Calculated properties

Crystal & Case & Theory & Remark & Trap level E$_t$(+1/0) referenced to E$_V$ of orthorhombic Hf$_{0.5}$Zr$_{0.5}$O$_2$ [eV] \\
\hline
an O vacancy near the interface of orthorhombic Hf0.5Zr0.5O2(100) on amorphous SiO2 & 5.7 Å into the orthorhombic Hf0.5Zr0.5O2 from interface 2, at a site bonded to 2 Hf + 1 Zr & TASK & one site in one model; a metastable level in HSE06; a nearby site is lower; a lower state of another sort isn't counted; the same calculation in HSE06 missed its lab check & 3.63 \\